Simulation summary

Task: estimate the LDA result for layered hexagonal GaN co-doped with 12.5 cat% Ca and 12.5 cat% Si, held flat (zero stress, one Ga₃₆Ca₆Si₆N₄₈ special quasirandom structure (SQS)) (remark: not checked against measurements).
Answer: a-axis lattice constant 3.358 Å and c-axis lattice parameter 4.533 Å

Task: estimate the ωB97X-D3(BJ) result for the product complex of the gas-phase ligand exchange Pt(acac)2 + AlH3 → PtH(acac) + AlH2(acac) (singlet; acac: acetylacetonate).
Answer: entropy relative to the separated reactants at 298 K and 1 bar -132.7 J/(mol K), Pt–Al distance for the extra bond between the two reactants 2.46 Å, Mayer bond order (MBO) of the additional Pt–Al bond linking the reactants 0.62 and Hirshfeld charge of the first reactant fragment 0.12 e

Q: What does r²SCAN+rVV10 give for SiF₄ adsorbed on CH₃-terminated Si(111), with one CH₃ on each top Si atom (molecular adsorption, coverage 0.87 nm⁻²)?
A: The surface deformation energy is 0.00 eV, the adsorbate deformation energy is 0.00 eV, the adsorbate-slab interaction energy, excluding deformation energies is -0.22 eV, the E_c^nl contribution to E_ads is -0.13 eV, the change in zero-point vibrational energy on adsorption is 0.01 eV and the top harmonic vibrational wavenumber of the adsorbate is 1021 cm^-1.

Q: What does r²SCAN give for interstitial Ru in monoclinic HfO2 (P21/c) (net spin 1 μB at charge -1 and 0 μB at charge -2) (remark: one charge is never the lowest (negative U); such energies were too low in their lab check)?
A: The vertical optical transition energy for electron ionization at q = -2 is 1.66 eV.

Task: estimate the harmonic transition-state theory on optB88-vdW//rev-vdW-DF2 result for the elementary step SiI₄* → SiI₃* + I* on the Ni-terminated (100) surface of δ-Ni₂Si (axes b < a < c) (remark: the same calculation in rev-vdW-DF2 missed its lab check on barriers; the saddle has no imaginary mode on a rigid slab; the barrier may be too low, as DFT didn't follow the whole path; it probably has a faster way to split; the saddle is mainly another motion than the bond's breaking).
Answer: lg(k_fwd/s⁻¹) at 200 °C 12.3, lg(k_fwd/s⁻¹) at 300 °C 12.3, lg(k_fwd/s⁻¹) at 400 °C 12.3, 300 °C reverse rate constant per site at unit coverages, log10(k/s⁻¹) -5.1 and log10 of the probability of reaction per surface impingement from the gas at 300 °C 0.0

Q: What does r²SCAN give for an O atom (bonded to 4 In at 2.05 to 2.29 Å) in am-In₂O₃ (non-defective cell, melt-quench realization 3) (remark: such values missed their lab check; a learned potential made the glass)?
A: The ¹⁷O QCC (C_Q) is -1.89 MHz and the EFG asymmetry parameter η is 0.35.

Task: estimate the PBEsol on HSE06 geometries result for a vacancy of Mg in MgO (Fm-3m) (charge +2, spin 2, about D4h symmetry, nucleus: O with 6 Mg at 2.08 to 2.14 Å, 2.94 Å from the atom with the most spin, mean of 8 alike) (remark: HSE06, which gave the structure, may spread the hole too far; not a gapped ground state in this method).
Answer: ¹⁷O Fermi contact term -0.27 MHz, ¹⁷O axial hyperfine parameter b with A∥ = a + 2b -1.42 MHz, ¹⁷O quadrupole coupling constant -0.58 MHz and Voronoi spin population of the atom 0.042 electrons

Task: estimate the BEEF-vdW on rev-vdW-DF2 geometries result for an ordered monolayer of the thiol C4H10S (R-SH → RS* + ½ H2, R = butyl) on adsorbate-free Cu(100) surface (surface density 5.26 molecules per nm², 2 in each cell) (remark: this kind of calculation missed its lab check; without the metal adatoms that real thiolates bind; such changes were mostly too negative).
Answer: coating-induced work function change -1.62 eV